Calculated properties

formula & system & theory & remark & result \\
\hline
gaseous InMeF(dmp) & name: (3-dimethylaminopropyl)fluoro(methyl)indium & ωB97X-D3(BJ) & - & Hirshfeld charge on In 0.54 e; methyl ligand Hirshfeld charge q(Me) -0.18 e; Hirshfeld charge on F -0.42 e; Hirshfeld charge on the 3-dimethylaminopropyl ligand 0.07 e \\
elementary step CHC(O)CHO* + * → CHC(O)CO* + H* on Cu(111) & - & rev-vdW-DF2 & this method missed its lab check & activation energy (E$_a$) relative to the adsorbed reactant state 1.03 eV \\
the gas-phase reaction CH3C(O)NCH2 → CH2NCO + CH3 & - & a collision-limit estimate on ωB97M-V//PBE0-D3(BJ) with Lindemann falloff & not checked against measurements & log k upper limit (base 10, k in s⁻¹) at 300 °C and 100 Pa N$_2$ -8.4 \\
Ta(CH3O)5 adsorbed on Al-terminated Al3Ta(110) precovered with 17.2 Al per nm² & 1.86 nm² cell & rev-vdW-DF2 & this method missed its lab check on clean surfaces & adsorption energy, with more negative values meaning stronger binding -2.15 eV \\
the reaction Ni(CH2CHCH2)2* + H* → Ni(CH2CHCH2)* + CH3CHCH2* on Ni(111) & - & RPBE//rev-vdW-DF2 & the saddle is only one stage's, and another may be higher; DFT didn't follow the whole path & activation barrier with respect to the separately adsorbed reactants 1.10 eV \\
amorphous InGaZnO$_4$ & O atom (bonded to 1 In, 1 Ga and 2 Zn; 3.45 Å from the defect) at an O vacancy (charge 0; the missing O was bonded to 1 In, 1 Ga and 1 Zn; nearest metals In at 1.4 Å, Ga at 1.6 Å, Zn at 2.3 Å, Zn at 2.8 Å and Zn at 3.0 Å) & r2SCAN & not checked against measurements; a learned potential made the glass; with the core hole its sign may differ & O 1s BE shift (initial state only) vs. mean O BE of the defect-free film -0.04 eV; O 1s binding energy shift without final-state effects, relative to the same atom in the absence of the defect 0.18 eV \\
CH$_3$CC_ad → CH$_2$CC_ad + H_ad on the (010) facet of ScSi terminated by both Sc and Si (axis lengths c < a < b) & - & RPBE//rev-vdW-DF2 & not checked against measurements & reaction energy at infinite separation of the adsorbed species -0.04 eV \\
threefold-coordinated Si atom (C_3≡Si•) near the interface of SiO$_2$ on polar 4H-SiC faces & 0.8 Å into the 4H-SiC from interface 1, the Si face, (0001), of 4H-SiC against SiO2, total charge 0, reaction: Si• + HCl → Si-Cl + H & HISS & one path at one site in one model; the released atom ends up bonded, not free; an end point may not be fully relaxed; the reactants have a lower arrangement; not checked against measurements & E$_{IS}$ relative to neutral DB + HCl(g) 0.71 eV \\